AlHf2N MAX phase [P63/mmc, hexagonal], spin-orbit: if heavy by the Boltzmann equation for a metal (on r²SCAN's electron-phonon coupling, with PBEsol's spin-orbit correction) -> resistivity due to phonon scattering at room temperature, calculated with the r2SCAN functional and any correction for spin-orbit interaction 20.13 μΩ cm, e-ph-limited resistivity at room temperature, minimised over current direction 17.81 μΩ cm, ρ_max/ρ_min over crystal directions 1.53, electron λ_mfp (300 K, r2SCAN, any SOC correction applied) 8.3 nm, τ_Drude (300 K, r2SCAN, SOC-corrected where applicable) 13.4 fs, line resistivity at 8 nm linewidth and 300 K (square cross-section, r2SCAN with any spin-orbit coupling correction) 32.0 μΩ cm
LaIn4 [Cmmm], spin-orbit: if heavy by phonons alone in r²SCAN, at 300 K -> resistivity due to phonon scattering at room temperature, calculated with the r2SCAN functional and any correction for spin-orbit interaction 34.52 μΩ cm, electron λ_mfp (300 K, r2SCAN, any SOC correction applied) 6.1 nm
La3As2Te [C2/m], spin-orbit: if heavy by the Boltzmann equation for a metal (on r²SCAN's electron-phonon coupling, with PBEsol's spin-orbit correction) -> resistivity due to phonon scattering at room temperature, calculated with the r2SCAN functional and any correction for spin-orbit interaction 25.90 μΩ cm, electrical resistivity due to phonon scattering at room temperature in the direction of highest conductivity (r²SCAN plus any spin-orbit coupling correction) 25.20 μΩ cm, ρ_max/ρ_min over directions (r2SCAN, SOC-corrected where applicable) 1.06, electron λ_mfp (300 K, r2SCAN, any SOC correction applied) 10.6 nm, τ_Drude (300 K, r2SCAN, SOC-corrected where applicable) 16.2 fs, line resistivity at 8 nm linewidth and 300 K (square cross-section, r2SCAN with any spin-orbit coupling correction) 58.2 μΩ cm
DyNi3Be2 [P6/mmm], spin-orbit: if heavy by phonons alone in r²SCAN, at 300 K -> resistivity due to phonon scattering at room temperature, calculated with the r2SCAN functional and any correction for spin-orbit interaction 12.12 μΩ cm, electron λ_mfp (300 K, r2SCAN, any SOC correction applied) 9.9 nm
Ga6TiLi [P4/mmm, tetragonal], spin-orbit: if heavy by phonons alone in r²SCAN, at 300 K -> resistivity due to phonon scattering at room temperature, calculated with the r2SCAN functional and any correction for spin-orbit interaction 29.81 μΩ cm, electron λ_mfp (300 K, r2SCAN, any SOC correction applied) 4.3 nm
Be4TcNb [P63mc, hexagonal], spin-orbit: if heavy by phonons alone in r²SCAN, at 300 K -> resistivity due to phonon scattering at room temperature, calculated with the r2SCAN functional and any correction for spin-orbit interaction 53.40 μΩ cm, electron λ_mfp (300 K, r2SCAN, any SOC correction applied) 6.2 nm
Y3C [C2/m], spin-orbit: if heavy by phonons alone in r²SCAN, at 300 K -> resistivity due to phonon scattering at room temperature, calculated with the r2SCAN functional and any correction for spin-orbit interaction 152.88 μΩ cm, electron λ_mfp (300 K, r2SCAN, any SOC correction applied) 1.6 nm
Sn6PdBa2 [Amm2, orthorhombic], spin-orbit: if heavy by the Boltzmann equation for a metal (on r²SCAN's electron-phonon coupling, with PBEsol's spin-orbit correction) -> resistivity due to phonon scattering at room temperature, calculated with the r2SCAN functional and any correction for spin-orbit interaction 68.26 μΩ cm, e-ph-limited resistivity at room temperature, minimised over current direction 45.21 μΩ cm, ρ_max/ρ_min over crystal directions 15.57, electron λ_mfp (300 K, r2SCAN, any SOC correction applied) 3.5 nm, τ_Drude (300 K, r2SCAN, SOC-corrected where applicable) 4.5 fs, line resistivity at 8 nm linewidth and 300 K (square cross-section, r2SCAN with any spin-orbit coupling correction) 63.6 μΩ cm
WNb2Si2 [P4/mbm, tetragonal], spin-orbit: if heavy by the Boltzmann equation for a metal (on r²SCAN's electron-phonon coupling, with PBEsol's spin-orbit correction) -> resistivity due to phonon scattering at room temperature, calculated with the r2SCAN functional and any correction for spin-orbit interaction 41.51 μΩ cm, e-ph-limited resistivity at room temperature, minimised over current direction 36.82 μΩ cm, ρ_max/ρ_min over crystal directions 1.51, electron λ_mfp (300 K, r2SCAN, any SOC correction applied) 3.9 nm, τ_Drude (300 K, r2SCAN, SOC-corrected where applicable) 7.6 fs, line resistivity at 8 nm linewidth and 300 K (square cross-section, r2SCAN with any spin-orbit coupling correction) 53.6 μΩ cm
Ga3Ru4V [R-3m, rhombohedral], spin-orbit: if heavy by phonons alone in r²SCAN, at 300 K -> resistivity due to phonon scattering at room temperature, calculated with the r2SCAN functional and any correction for spin-orbit interaction 20.79 μΩ cm, electron λ_mfp (300 K, r2SCAN, any SOC correction applied) 6.7 nm
Zr3Sc2N4 [C2/m, monoclinic], spin-orbit: if heavy by phonons alone in r²SCAN, at 300 K -> resistivity due to phonon scattering at room temperature, calculated with the r2SCAN functional and any correction for spin-orbit interaction 30.43 μΩ cm, electron λ_mfp (300 K, r2SCAN, any SOC correction applied) 5.2 nm
HfNb2C2 [R-3m], spin-orbit: if heavy by the Boltzmann equation for a metal (on r²SCAN's electron-phonon coupling, with PBEsol's spin-orbit correction) -> resistivity due to phonon scattering at room temperature, calculated with the r2SCAN functional and any correction for spin-orbit interaction 17.83 μΩ cm, electrical resistivity due to phonon scattering at room temperature in the direction of highest conductivity (r²SCAN plus any spin-orbit coupling correction) 16.88 μΩ cm, ρ_max/ρ_min over directions (r2SCAN, SOC-corrected where applicable) 1.19, electron λ_mfp (300 K, r2SCAN, any SOC correction applied) 13.3 nm, electron mean free time in the Drude model at room temperature 21.1 fs, line resistivity at 8 nm linewidth and 300 K (square cross-section, r2SCAN with any spin-orbit coupling correction) 41.1 μΩ cm
MgZr5Ru6 [P-3m1], spin-orbit: if heavy by phonons alone in r²SCAN, at 300 K -> resistivity due to phonon scattering at room temperature, calculated with the r2SCAN functional and any correction for spin-orbit interaction 8.03 μΩ cm, electron λ_mfp (300 K, r2SCAN, any SOC correction applied) 24.6 nm
YZrPt6 [Fm-3m], spin-orbit: if heavy by the Boltzmann equation for a metal (on r²SCAN's electron-phonon coupling, with PBEsol's spin-orbit correction) -> resistivity due to phonon scattering at room temperature, calculated with the r2SCAN functional and any correction for spin-orbit interaction 15.63 μΩ cm, electrical resistivity due to phonon scattering at room temperature in the direction of highest conductivity (r²SCAN plus any spin-orbit coupling correction) 15.63 μΩ cm, ρ_max/ρ_min over directions (r2SCAN, SOC-corrected where applicable) 1.00, electron λ_mfp (300 K, r2SCAN, any SOC correction applied) 16.3 nm, τ_Drude (300 K, r2SCAN, SOC-corrected where applicable) 23.5 fs, line resistivity at 8 nm linewidth and 300 K (square cross-section, r2SCAN with any spin-orbit coupling correction) 32.9 μΩ cm
Sc2AsTe [P63/mmc], spin-orbit: if heavy by the Boltzmann equation for a metal (on r²SCAN's electron-phonon coupling, with PBEsol's spin-orbit correction) -> resistivity due to phonon scattering at room temperature, calculated with the r2SCAN functional and any correction for spin-orbit interaction 26.24 μΩ cm, e-ph-limited resistivity at room temperature, minimised over current direction 18.42 μΩ cm, ρ_max/ρ_min over crystal directions 9.42, electron λ_mfp (300 K, r2SCAN, any SOC correction applied) 7.6 nm, τ_Drude (300 K, r2SCAN, SOC-corrected where applicable) 17.4 fs, line resistivity at 8 nm linewidth and 300 K (square cross-section, r2SCAN with any spin-orbit coupling correction) 29.7 μΩ cm
CdBa [Pm-3m, cubic], spin-orbit: if heavy by phonons alone in r²SCAN, at 300 K -> resistivity due to phonon scattering at room temperature, calculated with the r2SCAN functional and any correction for spin-orbit interaction 26.56 μΩ cm, electron λ_mfp (300 K, r2SCAN, any SOC correction applied) 6.3 nm
Zr6ON2 [P-31m, trigonal], spin-orbit: if heavy by phonons alone in r²SCAN, at 300 K -> resistivity due to phonon scattering at room temperature, calculated with the r2SCAN functional and any correction for spin-orbit interaction 138.92 μΩ cm, electron λ_mfp (300 K, r2SCAN, any SOC correction applied) 1.7 nm
HfZr3N4 [R-3m], spin-orbit: if heavy by the Boltzmann equation for a metal (on r²SCAN's electron-phonon coupling, with PBEsol's spin-orbit correction) -> resistivity due to phonon scattering at room temperature, calculated with the r2SCAN functional and any correction for spin-orbit interaction 17.46 μΩ cm, e-ph-limited resistivity at room temperature, minimised over current direction 16.77 μΩ cm, ρ_max/ρ_min over crystal directions 1.14, electron λ_mfp (300 K, r2SCAN, any SOC correction applied) 4.6 nm, τ_Drude (300 K, r2SCAN, SOC-corrected where applicable) 4.4 fs, line resistivity at 8 nm linewidth and 300 K (square cross-section, r2SCAN with any spin-orbit coupling correction) 25.6 μΩ cm
Pd3Nb13 [R-3m, rhombohedral], spin-orbit: if heavy by phonons alone in r²SCAN, at 300 K -> resistivity due to phonon scattering at room temperature, calculated with the r2SCAN functional and any correction for spin-orbit interaction 35.35 μΩ cm, electron λ_mfp (300 K, r2SCAN, any SOC correction applied) 3.5 nm
Rh2Ti [Cmmm, orthorhombic], spin-orbit: if heavy by phonons alone in r²SCAN, at 300 K -> resistivity due to phonon scattering at room temperature, calculated with the r2SCAN functional and any correction for spin-orbit interaction 20.00 μΩ cm, electron λ_mfp (300 K, r2SCAN, any SOC correction applied) 5.7 nm
Mg5In3 [Cmmm], spin-orbit: if heavy by phonons alone in r²SCAN, at 300 K -> resistivity due to phonon scattering at room temperature, calculated with the r2SCAN functional and any correction for spin-orbit interaction 8.47 μΩ cm, electron λ_mfp (300 K, r2SCAN, any SOC correction applied) 12.9 nm
Sr2PdCd3 [Cm], spin-orbit: if heavy by phonons alone in r²SCAN, at 300 K -> resistivity due to phonon scattering at room temperature, calculated with the r2SCAN functional and any correction for spin-orbit interaction 34.23 μΩ cm, electron λ_mfp (300 K, r2SCAN, any SOC correction applied) 5.1 nm
Hf3ZrBN3 [R3m], spin-orbit: if heavy by the Boltzmann equation for a metal (on r²SCAN's electron-phonon coupling, with PBEsol's spin-orbit correction) -> resistivity due to phonon scattering at room temperature, calculated with the r2SCAN functional and any correction for spin-orbit interaction 31.63 μΩ cm, e-ph-limited resistivity at room temperature, minimised over current direction 29.43 μΩ cm, ρ_max/ρ_min over crystal directions 1.26, electron λ_mfp (300 K, r2SCAN, any SOC correction applied) 5.8 nm, τ_Drude (300 K, r2SCAN, SOC-corrected where applicable) 6.4 fs, line resistivity at 8 nm linewidth and 300 K (square cross-section, r2SCAN with any spin-orbit coupling correction) 46.6 μΩ cm
Sc3SiSe2 [P-3m1], spin-orbit: if heavy by phonons alone in r²SCAN, at 300 K -> resistivity due to phonon scattering at room temperature, calculated with the r2SCAN functional and any correction for spin-orbit interaction 27.99 μΩ cm, electron λ_mfp (300 K, r2SCAN, any SOC correction applied) 7.2 nm